Rb2La2PuO6 [#12] was studied in r2SCAN+U, where its other spins edge below the valence band top equals 1.16 eV and its other spins edge above the conduction band bottom equals 1.00 eV.
Within r2SCAN+U, NaCa2PuBr8 [P2/m] is found to have an other spins edge below the valence band top of 0.56 eV and an other spins edge above the conduction band bottom of 1.72 eV.